First-principles data

With HSE06, we obtain for Ti2VO2(PO4)2 (space group P21/c) a computed least direct gap of 1.80 eV.